{"compound": "Cu2CdGeTeSe3", "space_group": "Cm, no. 8", "system": "v(Cu)×, Cu-rich", "method": "r²SCAN+rVV10", "E_form [eV]": 0.1}
{"compound": "Na2SiO3", "space_group": "Cmc21, no. 36", "system": "v(O)×, O-rich", "method": "r2SCAN", "E_form [eV]": 6.0}
{"compound": "Li2Nb4O11", "space_group": "C2/c", "system": "neutral O vacancy, O-rich", "method": "r2SCAN", "E_form [eV]": 4.2}
{"compound": "HfRh6Al5", "space_group": "Cmmm, no. 65", "system": "v(Hf)×, Hf-rich", "method": "r2SCAN", "E_form [eV]": 2.2}